First-principles data

pair of Pt(111) electrodes separated by amorphous ZrO<sub>2</sub>, Zr atom (bonded to 5 O at 2.01 to 2.46 Å and 1 Pt at 2.67 Å; 2.5 Å into the amorphous ZrO2 from the electrode's outer plane) in a stack
functional: LAK ΔSCF on r2SCAN geometries
remark: atoms' shifts narrowly missed their lab check; one small model of the interface; the oxide's binding energies are probably too high
difference of the Zr 3d binding energy from that of gaseous ZrF4 (the solid's counted from the Fermi level, and the gas's from the vacuum level): -9.77 eV